Computed values

Cu(111) (clean surface), (cyclopentadienyl)trimethoxohafnium adsorbed, slab cell with a surface area of 0.88 nm²
functional: rev-vdW-DF2//r²SCAN+rVV10
remark: this method missed its lab check on desorption
energy of molecular adsorption, with negative values meaning bound: -0.82 eV

Ru(0001) (clean surface), (cyclopentadienyl)tris(dimethylamido)hafnium adsorbed on a full inhibitor layer of thiophene (bound by thiophene → C4H4S*; 2.5 per nm²), slab cell with a surface area of 1.57 nm²
functional: optB88-vdW//r²SCAN+rVV10
remark: not checked against measurements
energy of molecular adsorption, with negative values meaning bound: -1.11 eV

a-Si3N4 with 4.3 NH2/nm² and 4.3 NH/nm², MoO2Cl2 adsorbed on a full inhibitor layer of dichlorodimethylsilane (bound by SiMe2Cl2 + H* → SiC2H6Cl* + HCl; 2.6 per nm²), less one molecule per cell,, slab cell with a surface area of 1.16 nm²
functional: optB88-vdW//r²SCAN+rVV10
remark: not checked against measurements; one patch of a glass that a learned potential made; the slab has a lower form
energy of molecular adsorption, with negative values meaning bound: -1.26 eV

CoSi2(111) (bare, Si-Co-Si termination), (dimethylamino)trimethylsilane adsorbed, slab cell with a surface area of 1.10 nm²
functional: rev-vdW-DF2//r²SCAN+rVV10
remark: not checked against measurements
energy of molecular adsorption, with negative values meaning bound: -0.92 eV